First-principles data

At the r²SCAN+rVV10 level, tris(methylcyclopentadienyl)yttrium adsorbed on a-HfO₂ with a surface OH coverage of 6.7 per nm² (1.19 nm² supercell) (remark: not checked against measurements; crowded by its periodic images; one patch of a glass that a learned potential made) shows an adsorption energy of the intact molecule, negative when bound of -1.64 eV.
According to optB88-vdW//r²SCAN+rVV10, tricarbonyl(trimethylenemethane)ruthenium adsorbed on a full inhibitor layer of CF3C2H4SH (bound by CF3C2H4SH → C3H4SF3* + ½ H2; 5.6 per nm²), less one molecule per cell, on clean TiN(100) surface (1.78 nm² supercell) (remark: not checked against measurements; its electronic state is in doubt) has an adsorption energy of the intact molecule, negative when bound of -0.78 eV.
At the rev-vdW-DF2//r²SCAN+rVV10 level, bis(ethylcyclopentadienyl)ruthenium adsorbed on a full inhibitor layer of (dimethylamino)trimethylsilane (bound by SiMe3(NMe2) → SiC3H9* + C2H6N*; 1.1 per nm²) on Ru(0001), with a quarter layer of O in hcp hollows (2×2) (1.76 nm² cell) (remark: not checked against measurements) shows an adsorption energy of the intact molecule, negative when bound of -0.83 eV.
According to r²SCAN+rVV10, H2 adsorbed on a full inhibitor layer of aniline (bound by aniline → C6H6N* + H*; 1.4 per nm²) on dried non-crystalline SiO₂ featuring exposed, strained Si sites and free OH groups at an areal density of 1.4 nm⁻² (1.45 nm² supercell) (remark: this method missed its lab check on layers' densities and losses; one patch of a glass that a learned potential made; the slab has a lower form) has an adsorption energy of the intact molecule, negative when bound of -0.07 eV.
At the r²SCAN+rVV10 level, triisobutylaluminium adsorbed on a full inhibitor layer of (dimethylamino)trimethylsilane (bound by SiMe3(NMe2) → SiC5H14N* + ½ H2; 2.0 per nm²), less one molecule per cell, on clean W(110) surface (1.48 nm² supercell) (remark: not checked against measurements) shows an adsorption energy of the intact molecule, negative when bound of -2.02 eV.